{"compound": "BiZn2SbO6", "space_group": "R3", "method": "r²SCAN", "√⟨u_c²⟩ of O at 298 K [Å]": 0.114, "O RMS displacement ⊥ c at 298 K [Å]": 0.087}
{"compound": "cristobalite-like germanium diselenide", "space_group": "I-42d", "method": "r²SCAN+rVV10", "√⟨u_c²⟩ of Ge at 298 K [Å]": 0.102, "Ge RMS displacement ⊥ c at 298 K [Å]": 0.109, "√⟨u_c²⟩ of Se at 298 K [Å]": 0.131, "Se RMS displacement ⊥ c at 298 K [Å]": 0.119}
{"compound": "mercury cadmium telluride (HgCd2Te3)", "space_group": "Cc", "method": "r²SCAN+rVV10", "r.m.s. amplitude of vibration of tellurium parallel to the a axis at 298 K [Å]": 0.143, "rms displacement of Te along the b axis at 298 K [Å]": 0.141, "√⟨u_c²⟩ of Te at 298 K [Å]": 0.143}
{"compound": "SrAg2SnSe4", "space_group": "I222", "method": "r²SCAN+rVV10", "r.m.s. amplitude of vibration of tin parallel to the a axis at 298 K [Å]": 0.105, "rms displacement of Sn along the b axis at 298 K [Å]": 0.117, "√⟨u_c²⟩ of Sn at 298 K [Å]": 0.111, "r.m.s. amplitude of vibration of selenium parallel to the a axis at 298 K [Å]": 0.119, "rms displacement of Se along the b axis at 298 K [Å]": 0.124, "√⟨u_c²⟩ of Se at 298 K [Å]": 0.133}
{"compound": "Cu2ZnSnTe3Se", "space_group": "Cm", "method": "r²SCAN+rVV10", "r.m.s. amplitude of vibration of tin parallel to the a axis at 298 K [Å]": 0.106, "rms displacement of Sn along the b axis at 298 K [Å]": 0.105, "√⟨u_c²⟩ of Sn at 298 K [Å]": 0.104, "r.m.s. amplitude of vibration of tellurium parallel to the a axis at 298 K [Å]": 0.108, "rms displacement of Te along the b axis at 298 K [Å]": 0.105, "√⟨u_c²⟩ of Te at 298 K [Å]": 0.106}
{"compound": "TlBiP2S6", "space_group": "P21", "method": "r²SCAN", "r.m.s. amplitude of vibration of phosphorus parallel to the a axis at 298 K [Å]": 0.114, "rms displacement of P along the b axis at 298 K [Å]": 0.119, "√⟨u_c²⟩ of P at 298 K [Å]": 0.115, "r.m.s. amplitude of vibration of sulfur parallel to the a axis at 298 K [Å]": 0.135, "rms displacement of S along the b axis at 298 K [Å]": 0.144, "√⟨u_c²⟩ of S at 298 K [Å]": 0.133}
{"compound": "beta-barium metaphosphate", "method": "r²SCAN", "r.m.s. amplitude of vibration of barium parallel to the a axis at 298 K [Å]": 0.095, "rms displacement of Ba along the b axis at 298 K [Å]": 0.106, "√⟨u_c²⟩ of Ba at 298 K [Å]": 0.094, "r.m.s. amplitude of vibration of phosphorus parallel to the a axis at 298 K [Å]": 0.076, "rms displacement of P along the b axis at 298 K [Å]": 0.087, "√⟨u_c²⟩ of P at 298 K [Å]": 0.092}
{"compound": "ZnGeAsP", "space_group": "I212121", "method": "r²SCAN", "r.m.s. amplitude of vibration of arsenic parallel to the a axis at 298 K [Å]": 0.083, "rms displacement of As along the b axis at 298 K [Å]": 0.083, "√⟨u_c²⟩ of As at 298 K [Å]": 0.082, "r.m.s. amplitude of vibration of phosphorus parallel to the a axis at 298 K [Å]": 0.083, "rms displacement of P along the b axis at 298 K [Å]": 0.082, "√⟨u_c²⟩ of P at 298 K [Å]": 0.084}
{"compound": "cinnabar (HgS)", "space_group": "P3221", "method": "r²SCAN+rVV10", "√⟨u_c²⟩ of Hg at 298 K [Å]": 0.129, "Hg RMS displacement ⊥ c at 298 K [Å]": 0.142, "√⟨u_c²⟩ of S at 298 K [Å]": 0.122, "S RMS displacement ⊥ c at 298 K [Å]": 0.127}
{"compound": "SiOF2", "space_group": "P21", "method": "r²SCAN+rVV10", "r.m.s. amplitude of vibration of silicon parallel to the a axis at 298 K [Å]": 0.146, "rms displacement of Si along the b axis at 298 K [Å]": 0.133, "√⟨u_c²⟩ of Si at 298 K [Å]": 0.139, "r.m.s. amplitude of vibration of oxygen parallel to the a axis at 298 K [Å]": 0.181, "rms displacement of O along the b axis at 298 K [Å]": 0.157, "√⟨u_c²⟩ of O at 298 K [Å]": 0.171}
{"compound": "bismuth manganese tin oxide (Bi2MnSnO6)", "space_group": "R3", "method": "r²SCAN+U", "√⟨u_c²⟩ of O at 298 K [Å]": 0.094, "O RMS displacement ⊥ c at 298 K [Å]": 0.097}
{"compound": "BiI3", "space_group": "P-31m", "method": "r²SCAN+rVV10", "√⟨u_c²⟩ of Bi at 298 K [Å]": 0.159, "Bi RMS displacement ⊥ c at 298 K [Å]": 0.143, "I RMS displacement ⊥ c at 298 K [Å]": 0.167}
{"compound": "MgGa2TeSe3", "space_group": "P1", "method": "r²SCAN+rVV10", "r.m.s. amplitude of vibration of magnesium parallel to the a axis at 298 K [Å]": 0.121, "rms displacement of Mg along the b axis at 298 K [Å]": 0.116, "√⟨u_c²⟩ of Mg at 298 K [Å]": 0.126, "r.m.s. amplitude of vibration of gallium parallel to the a axis at 298 K [Å]": 0.113, "rms displacement of Ga along the b axis at 298 K [Å]": 0.113, "√⟨u_c²⟩ of Ga at 298 K [Å]": 0.106}
{"compound": "CaAl2Sb2O7", "space_group": "R32", "method": "r²SCAN", "√⟨u_c²⟩ of O at 298 K [Å]": 0.111, "O RMS displacement ⊥ c at 298 K [Å]": 0.103}
{"compound": "MnRuSe2", "space_group": "P-4m2", "method": "r²SCAN+rVV10", "√⟨u_c²⟩ of Mn at 298 K [Å]": 0.126, "Mn RMS displacement ⊥ c at 298 K [Å]": 0.080, "√⟨u_c²⟩ of Ru at 298 K [Å]": 0.120, "Ru RMS displacement ⊥ c at 298 K [Å]": 0.080, "√⟨u_c²⟩ of Se at 298 K [Å]": 0.109, "Se RMS displacement ⊥ c at 298 K [Å]": 0.101}
{"compound": "Zn4MnSe4S", "space_group": "Imm2", "method": "r²SCAN", "r.m.s. amplitude of vibration of zinc parallel to the a axis at 298 K [Å]": 0.114, "rms displacement of Zn along the b axis at 298 K [Å]": 0.113, "√⟨u_c²⟩ of Zn at 298 K [Å]": 0.117, "r.m.s. amplitude of vibration of manganese parallel to the a axis at 298 K [Å]": 0.115, "rms displacement of Mn along the b axis at 298 K [Å]": 0.116, "√⟨u_c²⟩ of Mn at 298 K [Å]": 0.112}
{"compound": "ZnGa2Se2S2", "space_group": "C2", "method": "r²SCAN", "r.m.s. amplitude of vibration of selenium parallel to the a axis at 298 K [Å]": 0.097, "rms displacement of Se along the b axis at 298 K [Å]": 0.097, "√⟨u_c²⟩ of Se at 298 K [Å]": 0.093, "r.m.s. amplitude of vibration of sulfur parallel to the a axis at 298 K [Å]": 0.091, "rms displacement of S along the b axis at 298 K [Å]": 0.097, "√⟨u_c²⟩ of S at 298 K [Å]": 0.099}
{"compound": "CoPO4 (cobalt(III) phosphate)", "space_group": "C2221", "method": "r²SCAN+U", "r.m.s. amplitude of vibration of cobalt parallel to the a axis at 298 K [Å]": 0.123, "rms displacement of Co along the b axis at 298 K [Å]": 0.125, "√⟨u_c²⟩ of Co at 298 K [Å]": 0.140, "r.m.s. amplitude of vibration of phosphorus parallel to the a axis at 298 K [Å]": 0.129, "rms displacement of P along the b axis at 298 K [Å]": 0.115, "√⟨u_c²⟩ of P at 298 K [Å]": 0.129}
{"compound": "H2SeO4", "space_group": "P212121", "method": "r²SCAN+rVV10", "r.m.s. amplitude of vibration of oxygen parallel to the a axis at 298 K [Å]": 0.130, "rms displacement of O along the b axis at 298 K [Å]": 0.140, "√⟨u_c²⟩ of O at 298 K [Å]": 0.162}
{"compound": "C2H6N4O4PRb", "space_group": "Fdd2", "method": "r²SCAN+rVV10", "r.m.s. amplitude of vibration of phosphorus parallel to the a axis at 298 K [Å]": 0.110, "rms displacement of P along the b axis at 298 K [Å]": 0.098, "√⟨u_c²⟩ of P at 298 K [Å]": 0.112, "r.m.s. amplitude of vibration of oxygen parallel to the a axis at 298 K [Å]": 0.132, "rms displacement of O along the b axis at 298 K [Å]": 0.121, "√⟨u_c²⟩ of O at 298 K [Å]": 0.144}
{"compound": "Ag2SiF6 (silver hexafluorosilicate)", "space_group": "C2/m", "method": "r²SCAN", "r.m.s. amplitude of vibration of fluorine parallel to the a axis at 298 K [Å]": 0.181, "rms displacement of F along the b axis at 298 K [Å]": 0.202, "√⟨u_c²⟩ of F at 298 K [Å]": 0.173}
{"compound": "Cu2HgSiTe2S2", "space_group": "C2", "method": "r²SCAN", "r.m.s. amplitude of vibration of sulfur parallel to the a axis at 298 K [Å]": 0.095, "rms displacement of S along the b axis at 298 K [Å]": 0.101, "√⟨u_c²⟩ of S at 298 K [Å]": 0.101}
{"compound": "Cu2MgMnS4", "space_group": "I-42m", "method": "r²SCAN", "√⟨u_c²⟩ of S at 298 K [Å]": 0.114, "S RMS displacement ⊥ c at 298 K [Å]": 0.115}
{"compound": "VO2F (vanadium dioxyfluoride)", "space_group": "Cc", "method": "r²SCAN", "r.m.s. amplitude of vibration of vanadium parallel to the a axis at 298 K [Å]": 0.077, "rms displacement of V along the b axis at 298 K [Å]": 0.071, "√⟨u_c²⟩ of V at 298 K [Å]": 0.067, "r.m.s. amplitude of vibration of oxygen parallel to the a axis at 298 K [Å]": 0.104, "rms displacement of O along the b axis at 298 K [Å]": 0.102, "√⟨u_c²⟩ of O at 298 K [Å]": 0.097}
{"compound": "MgAl2TeSe3", "space_group": "P1", "method": "r²SCAN+rVV10", "r.m.s. amplitude of vibration of magnesium parallel to the a axis at 298 K [Å]": 0.120, "rms displacement of Mg along the b axis at 298 K [Å]": 0.116, "√⟨u_c²⟩ of Mg at 298 K [Å]": 0.127, "r.m.s. amplitude of vibration of aluminum parallel to the a axis at 298 K [Å]": 0.109, "rms displacement of Al along the b axis at 298 K [Å]": 0.110, "√⟨u_c²⟩ of Al at 298 K [Å]": 0.103}
{"compound": "Mg2HgSe3", "space_group": "Cc", "method": "r²SCAN+rVV10", "r.m.s. amplitude of vibration of magnesium parallel to the a axis at 298 K [Å]": 0.133, "rms displacement of Mg along the b axis at 298 K [Å]": 0.132, "√⟨u_c²⟩ of Mg at 298 K [Å]": 0.132, "r.m.s. amplitude of vibration of mercury parallel to the a axis at 298 K [Å]": 0.171, "rms displacement of Hg along the b axis at 298 K [Å]": 0.175, "√⟨u_c²⟩ of Hg at 298 K [Å]": 0.176}
{"compound": "MgGaAlTe3Se", "space_group": "P1", "method": "r²SCAN+rVV10", "r.m.s. amplitude of vibration of magnesium parallel to the a axis at 298 K [Å]": 0.127, "rms displacement of Mg along the b axis at 298 K [Å]": 0.123, "√⟨u_c²⟩ of Mg at 298 K [Å]": 0.136, "r.m.s. amplitude of vibration of gallium parallel to the a axis at 298 K [Å]": 0.113, "rms displacement of Ga along the b axis at 298 K [Å]": 0.115, "√⟨u_c²⟩ of Ga at 298 K [Å]": 0.113}
{"compound": "magnesium gallium tin arsenide (MgGa2SnAs4)", "space_group": "I-42m", "method": "r²SCAN+rVV10", "√⟨u_c²⟩ of Mg at 298 K [Å]": 0.110, "Mg RMS displacement ⊥ c at 298 K [Å]": 0.112, "√⟨u_c²⟩ of Ga at 298 K [Å]": 0.102, "Ga RMS displacement ⊥ c at 298 K [Å]": 0.101, "√⟨u_c²⟩ of Sn at 298 K [Å]": 0.090, "Sn RMS displacement ⊥ c at 298 K [Å]": 0.100}
{"compound": "Ag2CdSiTeSe3", "space_group": "Cm", "method": "r²SCAN+rVV10", "r.m.s. amplitude of vibration of selenium parallel to the a axis at 298 K [Å]": 0.157, "rms displacement of Se along the b axis at 298 K [Å]": 0.146, "√⟨u_c²⟩ of Se at 298 K [Å]": 0.143}
{"compound": "KH4C2PO6", "space_group": "P21", "method": "r²SCAN", "r.m.s. amplitude of vibration of potassium parallel to the a axis at 298 K [Å]": 0.153, "rms displacement of K along the b axis at 298 K [Å]": 0.160, "√⟨u_c²⟩ of K at 298 K [Å]": 0.148, "r.m.s. amplitude of vibration of hydrogen parallel to the a axis at 298 K [Å]": 0.199, "rms displacement of H along the b axis at 298 K [Å]": 0.187, "√⟨u_c²⟩ of H at 298 K [Å]": 0.185}
{"compound": "Cu2CdGeTeS3", "space_group": "Cm", "method": "r²SCAN", "r.m.s. amplitude of vibration of sulfur parallel to the a axis at 298 K [Å]": 0.100, "rms displacement of S along the b axis at 298 K [Å]": 0.101, "√⟨u_c²⟩ of S at 298 K [Å]": 0.098}
{"compound": "Ag2Ga2Se3S", "space_group": "C2", "method": "r²SCAN", "r.m.s. amplitude of vibration of silver parallel to the a axis at 298 K [Å]": 0.176, "rms displacement of Ag along the b axis at 298 K [Å]": 0.163, "√⟨u_c²⟩ of Ag at 298 K [Å]": 0.186, "r.m.s. amplitude of vibration of gallium parallel to the a axis at 298 K [Å]": 0.108, "rms displacement of Ga along the b axis at 298 K [Å]": 0.111, "√⟨u_c²⟩ of Ga at 298 K [Å]": 0.113}